Simulation summary

compound  space group  system  theory  cleavage energy Ecl [J/m2]
ZrNCl  R-3m  sheet, 2 layers  vdW-DF-cx  0.25
InSbSe3  C2/m  sheet, 2 layers  vdW-DF-C09  0.44